- Ta (space group Im-3m), randomly placed Ar atoms on Ta sites, 6.0 per 100 lattice sites: PBEsol (remark: many defects may have changed form on relaxing) calculated density 16.1 g/cm^3, (V − V_perfect)/V_perfect at equal number of lattice sites (uncertainty ≥ 0.5 pp) 1.6 %
- Pca2₁ HfO₂ with 6.25% La on cation sites, compensated by vacancies on 1.56% of O sites, (001) growth plane, 0% biaxial strain, disorder represented by a single quasi-random Hf₃₀La₂O₆₃ supercell: PBEsol (remark: not checked against measurements) a lattice parameter 5.259 angstrom, b-axis lattice parameter 5.044 angstrom, c-axis lattice constant 5.088 angstrom
- amorphous InGaZnO4 with 6.9 OH per nm², band of the O-H stretch of OH bonded to Al and In (one mode per cell) at the reacting site before the step O-H* + O-AlMe2* → (O)2AlMe* + CH4 (earlier: AlMe3 monomer binds at O-H and loses Me as CH4), 1.2 nm² cell: r2SCAN+rVV10 (remark: one small patch, and a learned potential made the glass; noisy force constants) longitudinal Cartesian force constant between the bonded atoms 50.7 eV/Å²
- clean Al(111) surface, O atom (bonded to C, and to Al of the surface) of intact adsorbed HCOOH, at a coverage of 0.91/nm²: RPBE ΔSCF on r2SCAN+rVV10 geometries (remark: its lab check passed, but had no case like this) O 1s binding energy (referenced to the Fermi level, calibrated to one measured line) 531.09 eV
- the reaction SiCl4* → SiCl3* + Cl* on Ni-terminated δ-Ni2Si(100) (axes b < a < c) precovered with 3.8 SiCl per nm², 1.05 nm² cell: r2SCAN+rVV10//rev-vdW-DF2 (remark: the same calculation in rev-vdW-DF2 missed its lab check on clean surfaces' barriers; any barrier to entering the layer is left out; the saddle is mainly another motion than the bond's breaking) transition-state energy relative to the gas-phase reactant -0.66 eV
- SiO₂ on polar GaN surfaces, O atom (bonded to 2 Si at 1.56 to 1.71 Å with an angle of 144°; 2.3 Å from the defect's centre; 4.7 Å into the amorphous SiO2 from the interface at the N face (000-1) of GaN) at an O vacancy (charge +2; 4.1 Å into the amorphous SiO2 from the interface at the N face (000-1) of GaN) in a stack: r2SCAN ΔSCF on HSE06 geometries (remark: atoms' shifts narrowly missed their lab check; one small model of the interface; a final state kept from drawing electrons into an empty level) O 1s CLS vs. mean BE inside defect-free a-SiO₂ 2.88 eV
- Hf₀.₅Zr₀.₅O₂:(Mg,W) in the polar Pca2₁ phase, on 6.25% and 6.25% of cation sites respectively, fully relaxed, single Hf₁₄Zr₁₄Mg₂W₂O₆₄ SQS: HSE06 (remark: not checked against measurements) ε∞ (mean) 4.58
- gas-phase ligand exchange Nb((CH3)3CN)(N(CH3)2)3 + BCl3 → Nb((CH3)3CN)(N(CH3)2)2Cl + BCl2N(CH3)2: ωB97M-V//ωB97X-D3(BJ) Eckart transmission coefficient for the highest-energy transition state at 100 °C 1, Eckart transmission coefficient for the highest-energy transition state at 200 °C 1, Eckart transmission coefficient for the highest-energy transition state at 300 °C 1, Eckart transmission coefficient for the highest-energy transition state at 400 °C 1